formula	symmetry	functional	result
BiCaO3	P21/c, No. 14	r²SCAN shifted to the HSE06 gap	refractive index extrapolated to infinite wavelength 2.40; ε_∞ 5.74; optical constant n at 589 nm 3.03; long-wavelength Δn 0.105; birefringence at a wavelength of 589 nm 0.264; E_onset (direct absorption, α = 1/μm) 2.26 eV
Ac2H2SSe	P-3m1, No. 164	r²SCAN	occupied Se 4p band center relative to the valence band maximum -1.03 eV; S 3p electron count per atom (filled states) 4.6; occupied S 3p band center relative to the valence band maximum -1.41 eV
CoNiSi4Th2	Amm2, No. 38	r²SCAN	⟨ε_2^inter⟩ (800–2500 nm) 38
Sr2Au15In2	R-3m	r²SCAN	formation energy from the elements -0.3 eV/atom
Ca2NiO6Pt	C2/m, No. 12	r²SCAN+U	magnetization M 0.0 μB per atom
K2Np2S6U	C2/m, No. 12	r²SCAN+rVV10	magnetization 0.073 T
Ca3MgGa3	Cmcm	r²SCAN	Ga 4s electron count per atom (filled states) 1.5; centre of gravity of the occupied Ga 4s states with respect to the Fermi energy -6.00 eV; Ga 4p electron count per atom (filled states) 3.1; centre of gravity of the occupied Ga 4p states with respect to the Fermi energy -1.70 eV
Ca3InZn8	R3m, No. 160	r²SCAN	formation energy from the elements -0.2 eV/atom
Ga6Yb	P4/nbm, No. 125	r²SCAN	formation energy from the elements -0.3 eV/atom
HfZr3Nb8	R3m	r²SCAN	magnetic moment on the hafnium atom 0.15 μ_B
STlZr3	Cmcm, No. 63	r²SCAN	shortest Zr–S distance 2.47 Å; shortest Zr–Tl distance 2.99 Å
Sn(NH2)2F2	C2/m	r²SCAN+rVV10	energy offset between the first and second valence bands 1.15 eV